When monoclinic Li3TaO4 (lithium tantalum oxide) (P2/c, No. 13) is calculated with r²SCAN, the density is 5.93 g/cm3, the energy above the lowest-energy combination of other phases is -25 meV/atom and the cohesive energy is 5.72 eV/atom.

When cubic Y-Hf-Ir compound YHfIr2 (Fm-3m, No. 225) is calculated with r²SCAN, the density is 14.55 g/cm3, the energy above the lowest-energy combination of other phases is 103 meV/atom, the cohesive energy is 7.04 eV/atom and the density of states at the Fermi energy is 0.69 per eV per atom.

We ran r²SCAN on tetragonal SrCa2Ru4Si4 (strontium calcium ruthenium silicide) (I4mm, No. 107) and found that its density is 5.33 g/cm3, its energy above the lowest-energy combination of other phases is 14 meV/atom, its cohesive energy is 5.25 eV/atom and its density of states at the Fermi energy is 0.27 per eV per atom.

When monoclinic ordered In0.5Ga0.25Al0.25P (Pc, No. 7) is calculated with r2SCAN+rVV10, the density is 4.12 g/cm3, the energy above the lowest-energy combination of other phases is 10 meV/atom and the cohesive energy is 3.76 eV/atom.

When triclinic Ca4NiCo3Si8O24 (P1, No. 1) is calculated with r2SCAN+U, the density is 3.76 g/cm3 and the energy above the lowest-energy combination of other phases is 0 meV/atom.

We ran rev-vdW-DF2 on Bi2Te2S (P-3m1) and found that its density is 7.26 g/cm3. Experimentally, Bi2Te2S (tetradymite, R-3m) has a density of 7.3 g/cm³ (natural mineral).

When NaCu3Zn2Sn2Se8 (P-4) is calculated with r2SCAN+rVV10, the density is 5.25 g/cm3, the energy above the lowest-energy combination of other phases is 43 meV/atom and the cohesive energy is 3.36 eV/atom.

When orthorhombic Hf3P2S2 (Cmmm, No. 65) is calculated with GGA-PBEsol, the density is 8.26 g/cm3, the energy above the lowest-energy combination of other phases is 45 meV/atom and the density of states at the Fermi energy is 0.36 per eV per atom.

When triclinic MgInF5 (magnesium indium fluoride) (P-1, No. 2) is calculated with r²SCAN, the density is 4.01 g/cm3 and the cohesive energy is 4.40 eV/atom.

We ran r²SCAN on tetragonal LiLa2CuO2Se2 (P4/nmm, No. 129) and found that its density is 6.02 g/cm3, its energy above the lowest-energy combination of other phases is 2 meV/atom and its cohesive energy is 5.47 eV/atom.

When Cu(NO3)2 (Cmc21) is calculated with r2SCAN+U+rVV10, the density is 2.75 g/cm3.

When triclinic Li3LaGdNb19O32 (P1, No. 1) is calculated with r²SCAN, the density is 5.75 g/cm3, the energy above the lowest-energy combination of other phases is 150 meV/atom and the cohesive energy is 6.58 eV/atom.

When hexagonal Mg2InN (magnesium indium nitride) (P63/mmc, No. 194) is calculated with r²SCAN, the density is 4.34 g/cm3, the energy above the lowest-energy combination of other phases is 52 meV/atom, the cohesive energy is 3.22 eV/atom and the density of states at the Fermi energy is 0.26 per eV per atom.

When trigonal CaZnSe2 (calcium zinc selenide) (P3m1, No. 156) is calculated with r2SCAN+rVV10, the density is 4.41 g/cm3 and the cohesive energy is 3.74 eV/atom.

We ran r²SCAN on NaCu3Pd4O12 (Im-3) and found that its density is 6.74 g/cm3, its energy above the lowest-energy combination of other phases is 26 meV/atom, its cohesive energy is 3.82 eV/atom and its density of states at the Fermi energy is 0.31 per eV per atom.

We ran r²SCAN on D019 YAl3 (P63/mmc, No. 194) and found that its density is 3.60 g/cm3, its energy above the lowest-energy combination of other phases is -27 meV/atom, its cohesive energy is 4.20 eV/atom and its density of states at the Fermi energy is 0.34 per eV per atom. Measurements on YAl3 (phase not stated) find a density of 3.613 g/cm³ (X-ray density).

When Mg11RuW12O48 (P2) is calculated with r2SCANh, the density is 7.09 g/cm3 and the energy above the lowest-energy combination of other phases is 51 meV/atom.

When rhombohedral Pd3AuBi2Sb6 (palladium gold bismuth antimonide) (R-3, No. 148) is calculated with r²SCAN, the density is 9.48 g/cm3, the energy above the lowest-energy combination of other phases is 25 meV/atom, the cohesive energy is 3.20 eV/atom and the density of states at the Fermi energy is 0.33 per eV per atom.

When monoclinic IrMoO4 (iridium molybdenum oxide) (P2/c, No. 13) is calculated with r2SCAN+U, the density is 8.88 g/cm3 and the density of states at the Fermi energy is 0.141 per eV per atom.

We ran r²SCAN on monoclinic Mg6ScZr5N12 (magnesium scandium zirconium nitride) (P2/m, No. 10) and found that its density is 4.95 g/cm3, its energy above the lowest-energy combination of other phases is 46 meV/atom, its cohesive energy is 5.72 eV/atom and its density of states at the Fermi energy is 0.21 per eV per atom.

We ran r2SCAN+rVV10 on Cd3Sn2TeI4Br4 (P-3m1) and found that its density is 5.44 g/cm3, its energy above the lowest-energy combination of other phases is 38 meV/atom and its cohesive energy is 2.51 eV/atom.

We ran r²SCAN on rhombohedral Ti2TaAu2C2 (titanium tantalum gold carbide) (R-3m, No. 166) and found that its density is 12.00 g/cm3, its energy above the lowest-energy combination of other phases is -2 meV/atom, its cohesive energy is 6.36 eV/atom and its density of states at the Fermi energy is 0.55 per eV per atom.

When tetragonal ZnAl2Se4 (zinc aluminum selenide) (I-4, No. 82) is calculated with r2SCAN+rVV10, the density is 4.35 g/cm3, the energy above the lowest-energy combination of other phases is -28 meV/atom and the cohesive energy is 3.83 eV/atom. Experimentally, it has a density of 4.37 g/cm³ (direct experimental density, not x-ray).

We ran r²SCAN on Sc3B4Sb (P-6m2) and found that its density is 4.79 g/cm3, its energy above the lowest-energy combination of other phases is 129 meV/atom, its cohesive energy is 5.75 eV/atom and its density of states at the Fermi energy is 0.34 per eV per atom.

When cubic BaCrO3 is calculated with r²SCAN, the density is 6.58 g/cm3, the energy above the lowest-energy combination of other phases is 117 meV/atom, the cohesive energy is 5.39 eV/atom and the density of states at the Fermi energy is 0.54 per eV per atom.

When CdIn3GeN5 (P21) is calculated with r²SCAN, the density is 6.83 g/cm3, the energy above the lowest-energy combination of other phases is 6 meV/atom and the cohesive energy is 3.71 eV/atom.

We ran r²SCAN on orthorhombic Hf4AlN2 (hafnium aluminum nitride) (Cmcm, No. 63) and found that its density is 12.07 g/cm3, its energy above the lowest-energy combination of other phases is 71 meV/atom, its cohesive energy is 6.74 eV/atom and its density of states at the Fermi energy is 0.35 per eV per atom.

When orthorhombic Ni-Pb-Sn compound Ni3PbSn (Pnma, No. 62) is calculated with r²SCAN, the density is 10.75 g/cm3, the cohesive energy is 4.05 eV/atom and the density of states at the Fermi energy is 0.623 per eV per atom.

We ran r²SCAN on hexagonal Ta2CN (P63/mmc, No. 194) and found that its density is 14.51 g/cm3, its energy above the lowest-energy combination of other phases is 116 meV/atom, its cohesive energy is 7.99 eV/atom and its density of states at the Fermi energy is 0.25 per eV per atom.

We ran r2SCAN+rVV10 on tetragonal CaPbSe2 (calcium lead selenide) (P4/mmm, No. 123) and found that its density is 6.10 g/cm3 and its cohesive energy is 4.16 eV/atom.

When half-Heusler ScNiSb is calculated with r2SCAN+rVV10, the density is 6.74 g/cm3, the energy above the lowest-energy combination of other phases is -240 meV/atom and the cohesive energy is 4.97 eV/atom.

When rhombohedral Co2TcO4(OH)3 (R-3, No. 148) is calculated with r2SCAN+U+rVV10, the density is 3.83 g/cm3 and the energy above the lowest-energy combination of other phases is 5 meV/atom.